bare W(110), surface W atom (bonded to 10 W, and to F of the adsorbate; 0.1 Å above the adsorbate-free surface's top heavy atom) beside intact adsorbed HF, coverage 0.88 per nm² | r2SCAN+rVV10 (remark: at best metastable, as a reacted form is lower) | shortest W-W bond distance: 2.72 angstrom | maximum W–W bond length: 3.18 angstrom | W(surface)-F(adsorbate) bond distance: 2.38 angstrom